With DFT (r2SCAN), we obtain for a Ga atom (bonded to 4 O; 3.48 Å from the defect) at an O vacancy (charge 0; the missing O was bonded to 3 In and 1 Ga; nearest metals In at 1.7 Å, In at 2.2 Å, Ga at 2.2 Å, In at 2.3 Å and Ga at 3.5 Å) in amorphous form of InGaZnO₄ (remark: such values missed their lab check; a learned potential made the glass; it may ionize in a larger cell) a ⁷¹Ga C_Q of 23.4 MHz and an electric-field-gradient (EFG) asymmetry η of 0.68.
With DFT (r2SCAN), we obtain for a Ga atom (bonded to 4 O; 3.76 Å from the defect) at an O vacancy holding two H (charge 0; as two H on metals; the missing O was bonded to 2 In and 2 Ga; nearest metals Ga at 1.7 Å, Ga at 2.2 Å, In at 2.4 Å, In at 2.4 Å and Zn at 3.6 Å) in amorphous InGaZnO_x (In/Ga/Zn molar ratio 4/2/3) (remark: such values missed their lab check; a learned potential made the glass) a ⁷¹Ga C_Q of -6.2 MHz and an electric-field-gradient (EFG) asymmetry η of 0.24.
With DFT (r2SCAN), we obtain for a Ga atom (bonded to 5 O; 3.17 Å from the defect) at an O vacancy holding one H (charge -1; as H on metal; the missing O was bonded to 3 Ga; nearest metals Ga at 1.5 Å, Ga at 1.7 Å, Ga at 2.1 Å, Ga at 3.2 Å and Ga at 3.4 Å) in amorphous Ga-Zn mixed oxide with a molar Ga-to-Zn ratio of 5:1 (remark: such values missed their lab check; a learned potential made the glass; metals trap two of the electrons, and in HSE06 such forms are almost never as stable as charge +1) a ⁷¹Ga C_Q of 19.8 MHz and an electric-field-gradient (EFG) asymmetry η of 0.79.
With LAK on r2SCAN geometries, we obtain for a Ga atom (bonded to 5 O; 3.00 Å from the defect) at interstitial H (charge -1; as a hydroxyl; nearest metals In at 2.7 Å, In at 2.7 Å, In at 2.9 Å, In at 3.0 Å and Ga at 3.0 Å) in amorphous InGaZnO_x (In/Ga/Zn molar ratio 3/1/1) (remark: such values missed their lab check; a learned potential made the glass; metals trap two of the electrons, and in HSE06 such forms are almost never as stable as charge +1) a ⁷¹Ga C_Q of -7.2 MHz.
Calculations on a Ga atom (bonded to 4 O; 3.16 Å from the defect) at interstitial H (charge +1; as a hydroxyl; nearest metals Ga at 2.3 Å, Zn at 2.6 Å, Ga at 2.9 Å, In at 3.1 Å and Ga at 3.2 Å) in amorphous InGaZnO_x (In/Ga/Zn molar ratio 2/2/1) with LAK on r2SCAN geometries (remark: such values missed their lab check; a learned potential made the glass; includes a lasting rearrangement of the glass) yield a ⁷¹Ga C_Q of 19.8 MHz.
With DFT (r2SCAN), we obtain for a Ga atom (bonded to 4 O; to 5 O without the defect; 2.19 Å from the defect) at an O vacancy (charge 0; the missing O was bonded to 3 In and 1 Ga; nearest metals In at 1.7 Å, In at 2.0 Å, Ga at 2.2 Å, In at 2.7 Å and Ga at 3.3 Å) in amorphous In-Ga mixed oxide with a molar In-to-Ga ratio of 2:1 (remark: such values missed their lab check; a learned potential made the glass; includes a lasting rearrangement of the glass; the sign means little, as η is near 1) a ⁷¹Ga C_Q of 10.8 MHz and an electric-field-gradient (EFG) asymmetry η of 0.98.
Calculations on a Ga atom (bonded to 4 O at 1.79 to 1.89 Å) in amorphous InGaZnO_x (In/Ga/Zn molar ratio 1/2/1) (no defects, quench #3) with r2SCAN with semicore states (remark: such values missed their lab check; a learned potential made the glass) yield a ⁷¹Ga C_Q of 20.7 MHz.
With LAK on r2SCAN geometries, we obtain for a Ga atom (bonded to 5 O at 1.84 to 2.05 Å) in amorphous In-Ga oxide (In:Ga = 1:5) (defect-free, quenched sample 2) (remark: such values missed their lab check; a learned potential made the glass) a ⁷¹Ga C_Q of 18.3 MHz.
Calculations on a Ga atom (bonded to 4 O at 1.84 to 1.93 Å) in amorphous In-Ga-Zn oxide (In:Ga:Zn = 1:3:6) (defect-free, quenched sample 3) with DFT (r2SCAN) (remark: such values missed their lab check; a learned potential made the glass) yield a ⁷¹Ga C_Q of 18.2 MHz and an electric-field-gradient (EFG) asymmetry η of 0.21.
Calculations on a Ga atom (bonded to 4 O; 3.23 Å from the defect) at interstitial H (charge +1; as a hydroxyl; nearest metals Zn at 2.5 Å, Zn at 2.5 Å, Zn at 2.6 Å, Zn at 2.7 Å and Ga at 3.2 Å) in amorphous InGaZnO_x (In/Ga/Zn molar ratio 1/1/4) with DFT (r2SCAN) (remark: such values missed their lab check; a learned potential made the glass) yield a ⁷¹Ga C_Q of 5.7 MHz and an electric-field-gradient (EFG) asymmetry η of 0.37.
Calculations on a Ga atom (neighbours O at 1.81, 1.88 and 1.96 Å; H at 1.57 Å; nearest metal Zn at 2.79 Å; 1.57 Å from the defect) at an O vacancy holding two H (charge 0; as two H on metals; the missing O was bonded to 1 In, 1 Ga and 2 Zn; nearest metals In at 1.9 Å, Zn at 2.4 Å, Zn at 2.4 Å, Ga at 2.7 Å and Zn at 3.4 Å) in amorphous InGaZnO_x (In/Ga/Zn molar ratio 1/1/2) with DFT (r2SCAN) (remark: such values missed their lab check; a learned potential made the glass; includes a lasting rearrangement of the glass) yield a ⁷¹Ga C_Q of 28.3 MHz and an electric-field-gradient (EFG) asymmetry η of 0.45.
Calculations on a Ga atom (neighbours O at 1.81, 1.84, 1.86 and 1.88 Å; nearest metal Zn at 2.79 Å; 2.88 Å from the defect) at an O vacancy (charge +2; the missing O was bonded to 2 Ga and 2 Zn; nearest metals Zn at 1.6 Å, Zn at 2.1 Å, Ga at 2.4 Å, Ga at 2.9 Å and Zn at 3.1 Å) in amorphous Ga-Zn oxide (Ga:Zn = 1:2) with LAK on r2SCAN geometries (remark: such values missed their lab check; a learned potential made the glass; includes a lasting rearrangement of the glass) yield a ⁷¹Ga C_Q of 14.8 MHz and an electric-field-gradient (EFG) asymmetry η of 0.69.
Calculations on a Ga atom (neighbours O at 1.81, 1.84 and 1.85 Å; H at 1.58 Å; nearest metal In at 3.01 Å; 1.58 Å from the defect) at an O vacancy holding two H (charge +2; as one H on metal and a hydroxyl; the missing O was bonded to 1 In and 2 Ga; nearest metals Ga at 1.7 Å, Ga at 2.2 Å, In at 2.4 Å, In at 3.2 Å and Ga at 3.4 Å) in amorphous In-Ga mixed oxide with a molar In-to-Ga ratio of 3:1 with LAK on r2SCAN geometries (remark: such values missed their lab check; a learned potential made the glass; includes a lasting rearrangement of the glass) yield a ⁷¹Ga C_Q of -11.4 MHz and an electric-field-gradient (EFG) asymmetry η of 0.82.
With LAK on r2SCAN geometries, we obtain for a Ga atom (bonded to 5 O; to 4 O without the defect; 3.18 Å from the defect) at an O vacancy holding one H (charge -1; as H on metal; the missing O was bonded to 4 Ga; nearest metals Ga at 1.9 Å, Ga at 2.1 Å, Ga at 2.2 Å, Ga at 2.3 Å and Ga at 3.2 Å) in amorphous form of Ga₂O₃ (remark: such values missed their lab check; a learned potential made the glass; metals trap two of the electrons, and in HSE06 such forms are almost never as stable as charge +1) a ⁷¹Ga C_Q of -18.0 MHz.
With DFT (r2SCAN), we obtain for a Ga atom (bonded to 4 O at 1.79 to 1.93 Å) in amorphous InGaZnO_x (In/Ga/Zn molar ratio 1/3/2) (no defects, quench #3) (remark: such values missed their lab check; a learned potential made the glass) a ⁷¹Ga C_Q of -21.9 MHz and an electric-field-gradient (EFG) asymmetry η of 0.25.
With HSE06 on r2SCAN geometries, we obtain for a Ga atom (bonded to 5 O; to 4 O without the defect; 2.64 Å from the defect) at interstitial H (charge -1; as a hydroxyl; nearest metals Ga at 2.4 Å, In at 2.6 Å, Ga at 2.6 Å, In at 3.0 Å and Zn at 3.1 Å) in amorphous In-Ga-Zn oxide (In:Ga:Zn = 2:3:1) (remark: such values missed their lab check; a learned potential made the glass; metals trap two of the electrons, and in HSE06 such forms are almost never as stable as charge +1) a ⁷¹Ga C_Q of 27.7 MHz.
With HSE06 on r2SCAN geometries, we obtain for a Ga atom (bonded to 4 O; 2.97 Å from the defect) at interstitial H (charge +1; as a hydroxyl; nearest metals Zn at 2.4 Å, Zn at 2.5 Å, In at 2.8 Å, Ga at 3.0 Å and In at 3.1 Å) in amorphous In-Ga-Zn oxide (In:Ga:Zn = 2:1:2) (remark: such values missed their lab check; a learned potential made the glass) a ⁷¹Ga C_Q of -10.9 MHz.
Calculations on a Ga atom (bonded to 5 O; to 4 O without the defect; 3.67 Å from the defect) at an O vacancy (charge +2; the missing O was bonded to 3 Ga; nearest metals Ga at 2.2 Å, Ga at 2.2 Å, Ga at 2.8 Å, Ga at 3.3 Å and Zn at 3.4 Å) in amorphous Ga-Zn mixed oxide with a molar Ga-to-Zn ratio of 2:1 with DFT (r2SCAN) (remark: such values missed their lab check; a learned potential made the glass; includes a lasting rearrangement of the glass; the sign means little, as η is near 1) yield a ⁷¹Ga C_Q of -20.0 MHz and an electric-field-gradient (EFG) asymmetry η of 0.92.
With LAK on r2SCAN geometries, we obtain for a Ga atom (bonded to 5 O; 3.79 Å from the defect) at an O vacancy holding one H (charge -1; as H on metal; the missing O was bonded to 2 In and 1 Ga; nearest metals In at 1.7 Å, In at 1.8 Å, In at 2.1 Å, In at 3.0 Å and In at 3.6 Å) in amorphous InGaZnO_x (In/Ga/Zn molar ratio 4/1/1) (remark: such values missed their lab check; a learned potential made the glass; it may ionize in a larger cell; metals trap two of the electrons, and in HSE06 such forms are almost never as stable as charge +1) a ⁷¹Ga C_Q of -6.6 MHz.
With LAK on r2SCAN geometries, we obtain for a Ga atom (bonded to 4 O at 1.80 to 1.93 Å) (the higher in coupling of 2 such) in amorphous InGaZnO_x (In/Ga/Zn molar ratio 2/1/1) (no defects, quench #5) (remark: such values missed their lab check; a learned potential made the glass) a ⁷¹Ga C_Q of 22.7 MHz.